Calculated properties

- ScPdCuZn (No. 216): DFT-HSE06 cell volume per atom 15.6 Å3/atom
- TaCu<sub>2</sub>Al (No. 99): DFT-r2SCAN basal-plane ρλ 10.87 10⁻¹⁶ Ω m², bulk resistivity × MFP, c direction 12.11 10⁻¹⁶ Ω m²
- Sc3InGa2N6 (P3m1): DFT-PBEsol m<sub>h</sub>* (harmonic average over directions) 0.488 m₀
- AsSBr (No. 2), at 2 GPa: rVV10 cell parameter a 3.719 Å, b-axis length 6.464 Å, lattice parameter c 6.459 Å, theoretical density 4.264 g/cm^3, average distance from each atom to its closest neighbor 2.544 Å, distance from arsenic to the closest atom in its first coordination shell 2.396 Å
- TiAgB (Cmcm): DFT-HSE06 lowest zone-center optical phonon frequency (negative if imaginary) 143.9 cm-1
- Ti2Ta5W (C2): SevenNet-l3i5 (machine-learned potential) G<sub>Hill</sub> 24.86 GPa, modulus of elasticity (Hill average) 71.32 GPa, highest Γ-point phonon frequency of the simulation cell 213.8 cm-1, formation energy referenced to the Immm phases of TiW<sub>3</sub> and TiTa<sub>3</sub> -23.33 meV atom⁻¹, Poisson's ratio (Hill) 0.434, polycrystalline P-wave velocity 3.922 km s⁻¹
- Nb<sub>2</sub>GaC (niobium gallium carbide) (No. 166): DFT-r2SCAN enthalpy of formation -0.55 eV per atom
- YAlPAs (Cc): WC cell volume per atom 21.5 Å3/atom
- LaZnGa<sub>2</sub> (No. 123): mBEEF cell volume per atom 21.7 Å3/atom
- Sr4MgAg (P4/mmm): DFT-HSE06 calculated energy band gap 0.00 eV
- PbNb<sub>2</sub>O<sub>6</sub> (lead niobate) (No. 12): DFT-PBEsol electron band mass 0.94 m₀
- Rh<sub>5</sub>Pd (No. 123): MS-PBEl enthalpy of formation 0.03 eV per atom
- MgAu<sub>5</sub> (No. 189): DFT-r2SCAN (remark: without LO-TO splitting) highest-frequency Γ mode without LO–TO splitting 210 cm-1
- CaPtAl2 (R3m), on the lattice of BaPtAl2: DFT-r2SCAN phonon-limited in-plane resistivity ρ<sub>ab</sub> at 300 K 20.91 μΩ-cm, ρ<sub>c</sub> (phonon-limited, 300 K) 44.84 μΩ-cm, total EPC strength λ 0.651, mean free path of electrons at 300 K 6.680 nm
- ordered CaC<sub>2</sub>N<sub>2</sub>Se<sub>0.5</sub>S<sub>1.5</sub> (No. 1): DFT-PBEsol (remark: doubtful) electron band mass 1.26 m₀
- Ca<sub>5</sub>VO<sub>6</sub> (No. 12), uniaxial strain ε = +1% along [010]: DFT-HSE06 (remark: not the ground state) total magnetic moment per atom 0.25 μB per atom